Compound & Case & Method & Remark & Result \\
\hline
hydroxylated wurtzite ZnO(0001) with a bridging OH density of 5.6 × 10¹⁴ cm⁻² & surface O atom (bonded to H and Zn, and to Zn of the adsorbate; 0.6 Å above the adsorbate-free surface's top heavy atom) beside the adsorbed product of the step O-H* + ZnEt2 → O-ZnEt* + C2H6, θ = 0.92 nm⁻² & r2SCAN ΔSCF on r2SCAN+rVV10 geometries & its lab check passed, but had no case like this; the slab has an unscreened polarization field; the product may have lower forms & relaxation contribution to the O 1s chemical shift with respect to the substrate peak 1.15 eV \\
low quartz (silica) & silicon vacancy complexed with a sulfur atom occupying an oxygen lattice site, charge +2, atom: O with 3 Si at 1.77 to 1.82 Å, 1.8 Å from the defect & r2SCAN ΔSCF & such values missed their lab check & final-state relaxation contribution to the O 1s BE shift from the perfect-lattice value -0.38 eV \\
Al$_2$O$_3$/Al$_{0.25}$Ga$_{0.75}$N(0001) stack & O atom (bonded to 3 Ga at 1.92 to 2.23 Å and 1 Al at 1.94 Å; 0.1 Å from the defect's centre; 1.4 Å into the Al0.25Ga0.75N from the interface at the Ga face (0001) of Al0.25Ga0.75N) at an N vacancy (charge +3; 1.5 Å into the Al0.25Ga0.75N from the interface at the Ga face (0001) of Al0.25Ga0.75N) in a stack & PBEsol ΔSCF on HSE06 geometries & atoms' shifts narrowly missed their lab check; one small model of the interface; the glass has partly ordered; includes a wider rearrangement of the stack; atoms move off their sites & core-hole screening contribution to the O 1s shift with respect to the same atom in the absence of the defect -0.78 eV \\
amorphous HfO$_2$ on an amorphous SiO$_2$ substrate & O atom (bonded to 1 H at 0.96 Å, 1 Si at 1.67 Å and 1 Hf at 2.23 Å; bonded to the added H; 1.6 Å into the amorphous SiO2 from the interface) at interstitial H (charge +1; 2.1 Å into the amorphous SiO2 from the interface) in a stack & PBEsol ΔSCF on HSE06 geometries & atoms' shifts narrowly missed their lab check; one small model of the interface; includes this model's interface dipole & ΔBE(O 1s), final-state component, w.r.t. avg. BE inside defect-free a-HfO$_2$ 1.59 eV \\
amorphous Al2O3 on amorphous InGaZnO4 & O atom (bonded to 4 Al at 1.85 to 1.98 Å; 4.0 Å from the defect's centre; 1.1 Å into the amorphous Al2O3 from the interface) at an O vacancy (charge +2; 5.1 Å into the amorphous Al2O3 from the interface) in a stack & PBEsol ΔSCF on HSE06 geometries & atoms' shifts narrowly missed their lab check; one small model of the interface; includes a wider rearrangement of the stack; the band offset between the layers probably has the wrong sign & ΔBE(O 1s), final-state component, w.r.t. avg. BE inside defect-free a-InGaZnO$_4$ 1.32 eV \\
orthorhombic Hf0.5Zr0.5O2(100) on amorphous SiO2 & O atom (bonded to 3 Si at 1.80 to 1.86 Å; 4.7 Å from the defect's centre; 4.7 Å into the amorphous SiO2 from the interface) at an O vacancy (charge +2; 4.6 Å into the amorphous SiO2 from the interface) in a stack & PBEsol ΔSCF on HSE06 geometries & atoms' shifts narrowly missed their lab check; one small model of the interface; the alloy is an ordered stand-in; atoms move off their sites; includes this model's interface dipole & final-state relaxation contribution to the O 1s binding energy shift relative to the average for atoms inside pristine orthorhombic Hf$_{0.5}$Zr$_{0.5}$O$_2$ 1.10 eV \\
amorphous SiO$_2$ on an amorphous InGaZnO$_4$ substrate & O atom (bonded to 2 Si at 1.67 to 1.68 Å and 1 In at 2.34 Å; 5.4 Å from the defect's centre; 2.9 Å into the amorphous SiO2 from the interface) at an O vacancy (charge +2; 1.3 Å into the amorphous InGaZnO4 from the interface) in a stack & PBEsol ΔSCF on HSE06 geometries & atoms' shifts narrowly missed their lab check; one small model of the interface; includes a wider rearrangement of the stack; atoms move off their sites & core-hole screening contribution to the O 1s shift with respect to the same atom in the absence of the defect -0.46 eV \\